Calculations on a single Co adatom at a close-packed step of Pd(100) with DFT-PBEsol yield an energy change on moving from the terrace to the foot of the step of -0.392 eV.
With RPBE, we obtain for a single Pd atom adsorbed at the B step edge (triangular microfacet) of Ag(111) an energy change on moving from the terrace to the foot of the step of -0.586 eV.
Calculations on a single Sb adatom at a close-packed step of V(110) with RPBE yield an energy change on moving from the terrace to the foot of the step of -0.641 eV.
With RPBE, we obtain for a single Hf adatom at a close-packed step of Ta(110) an energy change on moving from the terrace to the foot of the step of -1.081 eV.
Calculations on the isolated Rh adatom on Hf(0001) at an A step (square microfacet) with DFT-PBEsol yield an energy change on moving from the terrace to the foot of the step of -0.775 eV.
Calculations on a single Pt adatom at an A step (with a square microfacet) of Al(111) with DFT-PBEsol (remark: the adatom is metastable, as it's lower once it enters or rearranges the surface) yield an energy change on moving from the terrace to the foot of the step of -1.175 eV.